formula & system & theory & remark & result \\
\hline
α-quartz SiO2(10-10) with a vicinal silanol density of 7.6 nm⁻² & etch step (*O)3Si(OH) + HF(g) → (*O)2SiF(OH) + *OH (HF breaking the Si-O back bond), 1.31 nm² surface cell & transition-state theory on HSE06-D3(BJ)//r²SCAN+rVV10 with a CCSD(T) cluster correction & r2SCAN+rVV10 missed its lab check on barriers & log10 of the rate of crossing the barrier in s⁻¹ (from the gas at 1 Torr, per free site, 25 °C) -24.5; log10 of the rate of crossing the barrier in s⁻¹ (from the gas at 1 Torr, per free site, 250 °C) -13.1; log10 of the rate of crossing the barrier in s⁻¹ (from the gas at 1 Torr, per free site, 600 °C) -6.9; log10 of the rate constant of crossing the barrier in s⁻¹ (from the adsorbed state, 25 °C) -24.2; log10 of the rate constant of crossing the barrier in s⁻¹ (from the adsorbed state, 250 °C) -8.5; log10 of the rate constant of crossing the barrier in s⁻¹ (from the adsorbed state, 600 °C) -0.2 \\
clean Ge(111)-(2×2) adatom reconstruction & reaction GeH3CH3(g) → GeH2CH3* + H* (dissociative adsorption; GeH2CH3 goes to the Ge rest atom and H to the Ge adatom) at an adatom and the nearest rest atom (bare Ge and bare Ge), 1.66 nm² surface cell & transition-state theory on rev-vdW-DF2//r²SCAN+rVV10 & r2SCAN+rVV10 missed its lab check on barriers; a lower path may exist & log10 of the rate of crossing the barrier in s⁻¹ (from the gas at 1 Torr, per free site, 300 °C) -3.6; log10 of the rate of crossing the barrier in s⁻¹ (from the gas at 1 Torr, per free site, 400 °C) -2.9; log10 of the rate of crossing the barrier in s⁻¹ (from the gas at 1 Torr, per free site, 500 °C) -2.3; log10 of the rate constant of crossing the barrier in s⁻¹ (from the adsorbed state, 300 °C) 4.0; log10 of the rate constant of crossing the barrier in s⁻¹ (from the adsorbed state, 400 °C) 5.0; log10 of the rate constant of crossing the barrier in s⁻¹ (from the adsorbed state, 500 °C) 5.7 \\